r2SCAN on HSE06 geometries gives substitutional beryllium on the aluminum site ($\mathrm{Be_{Al}}$) in alpha-Al$_2$O$_3$ (R$\bar{3}$c, rhombohedral) (charge +1, spin 1, about C1 symmetry, nucleus: Al with 6 O at 1.82 to 1.98 Å, 1.89 Å from the atom with the most spin) a ²⁷Al quadrupolar coupling constant of -2.34 MHz and a spin-up minus spin-down electron count in the atom's Voronoi cell of -0.007 electrons.

r2SCAN+rVV10 gives a free-standing (101) film of 6 cation layers cut from anatase (I41/amd) TiO2 (2×1 cell, bare, doped with 2 Lu for Ti and 1 O vacancy per 39 Å² cell, dopants in the second cation layer) (remark: not checked against measurements) a mean Δ bond vector, doped vs undoped, in cation layer 1 from the dopant-side face of 0.40 Å, a mean Δ bond vector, doped vs undoped, in cation layer 2 from the dopant-side face of 0.75 Å, a mean Δ bond vector, doped vs undoped, in cation layer 3 from the dopant-side face of 0.27 Å, a mean Δ bond vector, doped vs undoped, in cation layer 4 from the dopant-side face of 0.07 Å, a mean Δ bond vector, doped vs undoped, in cation layer 5 from the dopant-side face of 0.03 Å and a mean Δ bond vector, doped vs undoped, in cation layer 6 from the dopant-side face of 0.01 Å.

ωB97M-V//ωB97X-D3(BJ) gives the gas-phase dissociative ionization e⁻ + Pt(MeCp)Me2(NH2) → Pt(MeCp)Me2 + NH2⁺ + 2 e⁻ (remark: not checked against measurements) a reaction threshold energy from thermochemistry at 0 K of 13.19 eV.

r2SCAN on HSE06 geometries gives a complex of the nickel interstitial and a substitutional selenium dopant ($\mathrm{Ni_{i}}$–$\mathrm{Se_{Si}}$) in diamond cubic Si (charge +1, spin 1/2, about Cs symmetry, nucleus: Ni with 5 Si at 2.31 to 2.41 Å and 1 Se at 2.43 Å, part of the defect, 4.6 Å from the atom with the most spin) (remark: transition-metal guests' couplings missed their lab check; probably depends on the cell's size) an isotropic ⁶¹Ni hyperfine interaction of -173 MHz and a b(⁶¹Ni) (A∥ = a$_{iso}$ + 2b) of 2.69 MHz.

r2SCAN on HSE06 geometries gives Sc on C's site in C (Fd-3m) (charge 0, spin 1/2, about Cs symmetry) a sum of C atomic spin populations of 0.87 electrons and a sum of Sc atomic spin populations of 0.13 electrons.

HISS gives substitutional yttrium on the silicon site ($\mathrm{Y_{Si}}$) in 4H-CSi (at a cubic (k) Si lattice site, total spin moment 1 μB in the 0 charge state and 0 μB in the -1 charge state) (remark: such barriers missed their lab check, and real ones can be far lower) an E$_b$ (Marcus), electron capture, q = 0 of 2.07 eV and a Marcus-theory energy barrier to hole capture, initial charge -1 of 0.13 eV.

DFT (r2SCAN) predicts that a Ga atom (bonded to 4 O; 3.78 Å from the defect) at interstitial H (charge +1; as a hydroxyl; nearest metals Ga at 2.3 Å, Zn at 2.4 Å, Zn at 2.5 Å, Zn at 2.5 Å and Ga at 2.9 Å) in amorphous InGaZnO4 of low density (5.53 g/cm³) (remark: not checked against measurements; a learned potential made the glass; without the cell's charged background, about 0.2 eV higher per unit of positive charge; with the core hole its sign may differ) has a Ga 1s BE shift (initial state only) vs. mean Ga BE of the defect-free film of 0.05 eV and a defect-induced initial-state shift in the Ga 1s binding energy of the same atom of 0.02 eV.

HSE06 on r2SCAN+rVV10 geometries predicts that Mg in place of Ga paired with Hf in place of Ga at the 180° domain wall on (21-30) in wurtzite GaN (an IDB* with a kink every 2½ cells, whose step moves those kinks, charge 0, defect at (0.333, 0.667, 0) and (-0.667, -0.333, 0) of the non-polar parent's cell, one defect per 87 Å² of wall) (remark: not checked against measurements) has a defect–domain-wall binding energy (positive = attractive) of 0.123 eV and an unsigned energy difference of the defect between the two domains of 0.000 eV.

PBE0-D3(BJ) on r2SCAN+rVV10 geometries gives the reaction Ge-S + HBr → Ge-Br + H-S of one molecule with one Ge-S bond in GeS$_2$ glass (arithmetic mean across 3 typical bonds) (remark: barely checked against measurements; a learned potential made the glass; probably about 0.2 eV too low, to judge by coupled cluster on molecules) a barrier height ΔE‡ relative to the infinitely separated molecule and glass of 0.83 eV and an E$_a$ (from the molecule's lowest state next to the bond) of 1.01 eV.

r2SCAN-D4/SMD//B3LYP-D4 gives Si–N bond cleavage in SiF$_3$-NHCH$_3$ (a cluster model of SiCN) by F⁻ in aqueous solution (1 M etchant, 3 more waters treated explicitly, associative channel) (remark: this method missed its lab check; the change with temperature is unreliable; ωB97M-V's Si-N barriers are far below those from measured etch rates) a log10 of the reaction rate per bond in 1/s from the Eyring equation at 80 °C with 1 M etchant of 6.4.

DD-PBE0 on HSE06 geometries predicts that substitutional tellurium on the oxygen site ($\mathrm{Te_{O}}$) in m-HfO$_2$ (charge -1, spin 1/2, on the O site with 3 Hf at a mean 2.08 Å, about C1 symmetry, nucleus: Hf with 6 O at 2.10 to 2.24 Å and 1 Te at 2.58 Å, with the most spin) has a spin-up minus spin-down electron count in the atom's Voronoi cell of 0.357 electrons.

rev-vdW-DF2 gives a 2-atom Sb cluster on monolayer 1T-SnS2 (lowest form found, unreacted with the surface) (remark: the same calculation in r2SCAN+rVV10 missed its lab check) an energy gain per atom on clustering of isolated adatoms (positive if clustering is favourable) of 0.46 eV, an energy cost of splitting off one atom as an isolated adatom of 0.91 eV and an average binding energy per atom of the supported cluster, free-atom reference (positive = bound) of 1.96 eV.

rev-vdW-DF2 gives the reaction SiH2Cl2* → SiHCl2* + H* on Si-terminated NiSi2(111) precovered with 8.7 Cl per nm² (1.15 nm² cell) (remark: this method missed its lab check on clean surfaces' barriers; the surface itself rearranges; an adsorbed state may be short-lived) a reverse activation energy relative to the separately adsorbed products of 0.98 eV.

HSE06 on r2SCAN+rVV10 geometries predicts that single-layer SnSe$_2$ stacked on polar single-layer In$_2$Te$_3$ with the α-In$_2$Se$_3$ structure (commensurate 2×2/√3×√3 heterobilayer, twist angle 30°, strain applied to the polar layer, whose dipole points away from SnSe$_2$ on its 6-fold coordinated face) (remark: not checked against measurements) has a calculated band-gap energy of 1.04 eV.

r2SCAN with HSE06 band edges predicts that Ga on Al's site in InAl3As4 (P-43m) (an ordered alloy, in the growth that favours it most, with chemical potentials relative to the elements of -0.13 eV for Ga and -0.47 eV for Al) (remark: not checked against measurements) has an energy of formation for net charge 0 with the electron chemical potential at the VBM of 0.04 eV and a formation energy with the Fermi level at midgap of 0.04 eV.

r2SCAN+rVV10 gives the band of the O-H stretch of OH bonded to Si (one mode per cell) at the reacting site before the step O-SiMe3* + Sn(NMe2)4 → O-Sn(NMe2)3* + SiMe3(NMe2) (earlier: SiMe3(NMe2) binds at O-H and loses NMe2 as HNMe2) on SiO$_2$(101) (α-cristobalite, 4.9 single silanols/nm²) (supercell cross-section 1.6 nm²) (remark: not checked against measurements) an IR intensity per cell from the dynamic dipole normal to the surface of 29 km/mol.

rev-vdW-DF2 predicts that a bilayer of MoSiGeN4 (N-Si-N-Mo-N-Ge-N from the bottom) in AbBcBbA CaAbAaC stacking (anion positions in capital letters, lowest atomic plane first) (remark: not checked against measurements) has a calculated band-gap energy of 0.69 eV.

PBEsol on r2SCAN geometries gives cadmium diffusion via vacancies in IrSi (Pnma, orthorhombic) (substitutional on the Si site, paired with a Si vacancy, b < a < c setting) (remark: not checked against measurements; an upper bound; activation energies built on it missed their lab check) an activation energy for migration in the [010] direction of 1.40 eV, an upper bound on E$_m$ for in-plane migration in (001) of 2.28 eV, an upper bound on the migration barrier for three-dimensional diffusion of 2.44 eV and a maximum saddle-point energy of the dopant-moving jumps, with the lowest dopant–vacancy pair as zero of 0.40 eV.

rev-vdW-DF2 with HSE06 band edges gives substitutional calcium on the molybdenum site ($\mathrm{Ca_{Mo}}$) in 3R-MoS$_2$ (chemical potentials referenced to the elemental phases) (remark: not checked against measurements) a formation energy with the Fermi level at midgap of 2.40 eV and a favored charge state for the Fermi level at the gap center of -2 e.

DFT (r2SCAN) gives hexagonal InN (P63mc) in which C substitutes for 1.39% of the In (dopant concentration 4.5×10²⁰ cm⁻³) (periodic array of neutral dopants, at the undoped r2SCAN lattice, site symmetry m) (remark: the same calculation in HSE06 missed its lab check) a relative change in optical effective mass due to spin-orbit coupling for the undoped host with rigid bands at the same electron density of 0.0 %.

LAK on r2SCAN geometries gives an O atom (bonded to 1 In and 2 Zn; 3.83 Å from the defect) at an O vacancy (charge 0; the missing O was bonded to 1 In and 3 Zn; nearest metals In at 1.8 Å, Zn at 1.9 Å, Zn at 2.1 Å, Zn at 2.7 Å and Zn at 3.7 Å) in non-crystalline In–Ga–Zn oxide with [In]:[Ga]:[Zn] = 5:1:6 (remark: such values missed their lab check; a learned potential made the glass) a ¹⁷O quadrupole coupling constant (C_Q) of 3.76 MHz.

rev-vdW-DF2//r2SCAN+rVV10 predicts that the reaction CuCl(CO)* + H* (on O) → Cu vacancy holding 1 H + CuCl(CO)(g) at a top Cu atom (originally bonded to 1 O) on (111)-oriented Cu$_2$O with a clean surface (1.24 nm^2 surface supercell) (remark: not checked against measurements; a state may be metastable; its electronic state is in doubt) has a desorption energy of the volatile etch product of 1.84 eV.

LAK on r2SCAN geometries predicts that AlSb (F-43m) with C on 3.12% of the Al sites (5.4×10²⁰ cm⁻³) (periodic array of neutral dopants, at the undoped r2SCAN+rVV10 lattice, no spin-orbit coupling) (remark: not checked against measurements) has a carbon character of the conduction band edge of 5.1 % and a conduction band edge spin splitting (minority minus majority) of 0.042 eV.

HSE06 ΔSCF on r2SCAN geometries predicts that an In atom (with a share of the trapped electrons; neighbours O at 2.13, 2.27, 2.28, 2.34 and 2.43 Å; nearest metal In at 2.88 Å; 1.66 Å from the defect) at an O vacancy (charge 0; the missing O was bonded to 3 In; nearest metals In at 1.3 Å, In at 1.7 Å, In at 3.4 Å, Zn at 3.5 Å and In at 3.5 Å) in amorphous In-Zn oxide (In:Zn = 2:1) (remark: not checked against measurements; a learned potential made the glass; the structure isn't a minimum in HSE06; it may ionize in a larger cell; includes a lasting rearrangement of the glass) has an In 3d BE shift vs. mean In BE of the defect-free film of -0.68 eV.

LAK on r2SCAN geometries gives a Zn atom (bonded to 4 O; 3.52 Å from the defect) at an O vacancy with one H 2.3 Å away (charge -1; as H on metal; the missing O was bonded to 2 Ga and 1 Zn; the metals nearest to the vacant site are Ga at 1.6 Å, Ga at 1.8 Å, Zn at 2.5 Å, Zn at 2.9 Å and Zn at 3.3 Å) in amorphous Ga-Zn-O with Ga:Zn = 1:5 (remark: such values missed their lab check; a learned potential made the glass; metals trap two of the electrons, and in HSE06 such forms are almost never as stable as charge +1) a ⁶⁷Zn quadrupole coupling C_Q (eQV_zz/h) of 11.6 MHz.

ωB97X-D3(BJ) predicts that gaseous CoCp(CO)(SMe2)⁻ (doublet, in loosely held pieces, anion of: carbonyl(cyclopentadienyl)(dimethyl sulfide)cobalt) has a minimum Co-C distance of 1.689 Å and a d(Co–S) of 4.656 Å.

PBEsol ΔSCF on r2SCAN+rVV10 geometries predicts that an F atom (bonded to 2 Zr of the surface) of the adsorbed product of the step WF5* → WF4* + F* (earlier: WF6 dissociates at its bond to F) on clean ($\bar{1}$11) face of ZrO$_2$ in the monoclinic phase (areal coverage of 0.75 per square nanometer) (remark: not checked against measurements; the product may have lower forms) has a F 1s XPS chemical shift referenced to the F atom bonded to W in the free WF$_6$ molecule of -3.30 eV.

DFT (r2SCAN) gives an ordered alloy with Cd substituting for 1 of 16 Cu atoms in Cu (Fm$\bar{3}$m, cubic) (Cu$_{15}$Cd (neutral, Im-3m), loaded in tension along [110] with the transverse and shear stresses relaxed) a bond length d of the most stretched Cu–Cu pair at a tensile strain of 0% of 2.506 Å, a bond length d of the most stretched Cu–Cu pair at a tensile strain of 1% of 2.536 Å, a bond length d of the most stretched Cu–Cu pair at a tensile strain of 2.5% of 2.583 Å, a bond length d of the most stretched Cu–Cu pair at a tensile strain of 5% of 2.664 Å, a bond length d of the most stretched Cu–Cu pair at a tensile strain of 6.2% of 2.706 Å and a bond length d of the most stretched Cu–Cu pair at a tensile strain of 7.5% of 2.751 Å.

r2SCAN+rVV10 gives strontium and titanium co-doped zinc blende AlN, 16.7 at.% Sr and 16.7 at.% Ti on the cation sublattice (σ = 0, single SQS configuration, Al$_{32}$Sr$_8$Ti$_8$N$_{48}$) an effective coordination number of N of 3.4 and an average bond distance of N to its bonded neighbors of 1.919 Å.

hybrid DFT (HSE06) predicts that an In-vacancy defect near the Al$_2$O$_3$–In$_{0.5}$Ga$_{0.5}$As(001) (cation-terminated) interface (6.4 Å into the In0.5Ga0.5As from interface 2, the lower cation-terminated (001) face of In0.5Ga0.5As against Al2O3, at a site bonded to 4 As) (remark: one site in one model; the defect moves or rebonds away from this site) has a net spin polarization N↑ − N↓ in charge state +2 of 1 Bohr magnetons, a R$_{min}$(As-As) across the vacancy (charge +2) of 2.48 Å and a Hirshfeld spin moment of the In atom carrying the most spin, charge state +2 of 0.34 Bohr magnetons.

TASK gives an In vacancy near the interface of pseudomorphic In0.5Ga0.5As on InP(001) (6.7 Å into the InP from interface 1, at a site bonded to 4 P) (remark: one site in one model; a metastable level in HSE06; the same calculation in HSE06 missed its lab check) a trap energy E$_T$ − E$_V$ for the -2/-3 transition, with respect to the In$_{0.5}$Ga$_{0.5}$As valence band of 0.40 eV.

ωB97X-D3(BJ) gives the gas-phase abstraction pathway from Ta(CH$_3$O)$_5$ + Cl to Ta(CH$_3$O)$_4$(HCHO) + HCl a length of the first reactant's carbon–hydrogen bond undergoing reaction of 1.10 Å, a Mayer's bond order for the reacting carbon-hydrogen bond in the first-listed reactant of 0.96, a Hirshfeld charge q_Ta in reactant 1 of 0.87 e and a q(C) at the reaction center of reactant 1 (Hirshfeld) of -0.03 e.